amorphous HfO2 on amorphous InGaZnO4, In atom (bonded to 5 O at 2.06 to 2.44 Å and 1 F at 2.11 Å; bonded to the added F; 1.6 Å into the amorphous InGaZnO4 from the interface) at an O vacancy with added F (charge +1; 0.9 Å into the amorphous InGaZnO4 from the interface) in a stack | HSE06 (remark: one small model of the interface; includes a wider rearrangement of the stack) | intrinsic-atomic-orbital (IAO) charge of In (ground state): 1.21 e